Computed values

DFT-PBEsol predicts that LuRu₃Si₂ (P6/mmm, hexagonal) has an elastic stiffness coefficient c44 of 112.7 GPa, a ν_VRH of 0.312, a polycrystalline longitudinal sound velocity of 5.796 km/s, a speed of sound (shear waves, polycrystal) of 3.030 km/s and a Debye temperature from elastic constants of 405.0 K.